CrRu5Ga4 in P4/mmm by r2SCAN → cell volume per atom 13.4 Å³ per atom
tetragonal KLi₂NbSe₄ in I4̄2m, tetragonal by r2SCAN+rVV10 → m_e* 1.50 m₀
monoclinic Rb₃Np₃SnSe₈ in P2/m, monoclinic by r2SCAN+rVV10 → computed VBM–CBM gap 0.00 eV
rhombohedral Y₂Ni₆SiB in R3̄m, rhombohedral by r2SCAN → bare Drude plasma energy 2.52 eV, ħω of the lowest plasmon 15.04 eV, quasi-static Q_LSPR (−ε_1/ε_2) at 633 nm 0.48, solar absorptivity of the opaque material 38 %, daylight transmission at 10 nm thickness 33 %, width of the hyperbolic frequency range 0.00 eV
tetragonal Mg₅AuGa₄ in P4/mmm, tetragonal by r2SCAN → shear modulus 13.3 GPa, Young's modulus 37.0 GPa, Poisson's ratio 0.40, ρ 5.40 g/cc, inverse volume compressibility 59.3 GPa, A^U 12
Hf3Zr3MnSn2 in P-62m by r2SCAN → formation energy per atom -0.30 eV/atom
monoclinic Ba₆Ge₂NH in P2₁/c, monoclinic by r2SCAN+rVV10 → electron effective mass m_e* at 6° from the (001) normal 0.53 m₀, b-axis electron effective mass 0.64 m₀, electron m* at 6° relative to the a axis 1.6 m₀
Mg2Am3Sb3O14 in R-3m by r2SCAN → ⟨V_Bader⟩(Mg) 5.2 Å^3, ⟨V_Bader⟩(Am) 17.2 Å^3, ⟨V_Bader⟩(Sb) 8.9 Å^3, ⟨V_Bader⟩(O) 13.5 Å^3
tetragonal ScHfCo₂ in P4/mmm, tetragonal by r2SCAN → size of the spin moment per scandium atom with spin-orbit interaction included 0.30 Bohr magnetons, size of the spin moment per hafnium atom with spin-orbit interaction included 0.25 Bohr magnetons, size of the spin moment per cobalt atom with spin-orbit interaction included 1.23 Bohr magnetons, total spin mag. moment incl. SO coupling 1.14 μB per formula unit
hexagonal DyNiAl in P6̄2m, hexagonal by r2SCAN → distance between the nearest nickel and aluminum atoms 2.52 Å, distance between the nearest dysprosium and nickel atoms 2.84 Å
orthorhombic Mg₃MnTe₄ in Pmn2₁, orthorhombic by r2SCAN+rVV10 → elastic constant C44 10.6 GPa, elastic constant C55 10.7 GPa, elastic constant C66 12.0 GPa
tetragonal ScCrRh₄In₂ in P4/mmm, tetragonal by r2SCAN → resistivity × MFP, worst axis 49.9 ×10⁻¹⁶ Ω m²
triclinic C₂₂H₃₆MnN₆O₁₂ in P1̄, triclinic by r2SCAN+rVV10 → average Bader charge of N -1.33 e, average Bader charge of H 0.17 e, average Bader charge of Mn 1.56 e, average Bader charge of C 0.70 e, average Bader charge of O -1.26 e
UO2(O2)·4H2O in C2/c by r2SCAN+rVV10 → m_h* along c 8.6 m₀
monoclinic La₆GeS₅ in C2/m, monoclinic by r2SCAN+rVV10 → CIE 1976 lightness 57, CIE a* 7, b* 6, CIELAB chroma 9
orthorhombic Ti₄AgN₂ in Cmcm, orthorhombic by r2SCAN → electronic density of states at the Fermi level N(E_F) 0.44 per eV per atom
triclinic MnInF₃ in P1̄, triclinic by r2SCAN+U+rVV10 → ⟨V_Bader⟩(Mn) 10.5 Å^3, ⟨V_Bader⟩(In) 26.1 Å^3, ⟨V_Bader⟩(F) 14.5 Å^3
tetragonal ScRh₅Zn₄ in P4/mmm, tetragonal by r2SCAN → intensity reflection coefficient at 450 nm 47 %, intensity reflection coefficient at 550 nm 50 %, intensity reflection coefficient at 633 nm 51 %, intensity reflection coefficient at 650 nm 52 %
tetragonal CaNiCN in P4/nmm, tetragonal by r2SCAN → cell volume per atom 11.0 Å³ per atom
tetragonal ScTe in P4/nmm, tetragonal by HSE06 → computed VBM–CBM gap 0.00 eV
tetragonal Cs₅AuI₄ in I4/m, tetragonal by HSE06 → computed E_g^dir 4.14 eV, computed band gap in the presence of spin-orbit coupling 4.02 eV, computed direct gap E_g,dir with spin-orbit coupling included 4.04 eV
monoclinic K₂Ni₂CoO₆ in C2/m, monoclinic by r2SCAN+U → cell volume per atom 12.1 Å³ per atom
rhombohedral BaCa₃(CO₃)₄ in R32, rhombohedral by r2SCAN+SOC → spin splitting of the valence band 0.00 meV, CB spin splitting 0.00 meV
orthorhombic CaAlSn in Pnma, orthorhombic by r2SCAN → electronic density of states at the Fermi level N(E_F) 0.39 per eV per atom
NbVO4 in P21/c by r2SCAN+U → average Bader charge of Nb 2.91 e, average Bader charge of V 2.00 e, average Bader charge of O -1.23 e
Ru2SbTe3 in Pm by r2SCAN → formation energy per atom -0.34 eV/atom
Pb2NpCl8 in C2/m by r2SCAN+rVV10 → computed VBM–CBM gap 1.65 eV
monoclinic Hf₃NiPd₃As₄ in Pm, monoclinic by r2SCAN → Hf 5d electron count per atom (filled states) 3.0, occupied Hf 5d band center relative to the Fermi level -3.35 eV, Ni 3d electron count per atom (filled states) 8.9, occupied Ni 3d band center relative to the Fermi level -2.20 eV, Pd 4d electron count per atom (filled states) 9.2, occupied Pd 4d band center relative to the Fermi level -3.98 eV
tetragonal Pt₂AuAl in P4/mmm, tetragonal by r2SCAN → N(E_F) with SOC 0.16 per eV per atom
rhombohedral CsRb₂Np₃S₈ in R3m, rhombohedral by r2SCAN+rVV10 → Cs 5p electron count per atom (filled states) 6.0, mean energy of the filled cesium 5p states measured from the valence band edge -8.12 eV, Rb 4p electron count per atom (filled states) 6.0, mean energy of the filled rubidium 4p states measured from the valence band edge -10.62 eV, Np 6d electron count per atom (filled states) 2.3, Np 5f electron count per atom (filled states) 3.9
monoclinic ZrO₂ by r2SCAN → splitting of the top two valence bands 0.13 eV
orthorhombic Zr₃RhPd₂ in Cmmm, orthorhombic by r2SCAN → bare Drude plasma energy 5.02 eV, minimum unscreened plasma energy over polarizations 3.88 eV, ħω of the lowest plasmon 11.63 eV, quasi-static Q_LSPR (−ε_1/ε_2) at 633 nm 0.63, solar absorptivity of the opaque material 36 %, daylight transmission at 10 nm thickness 39 %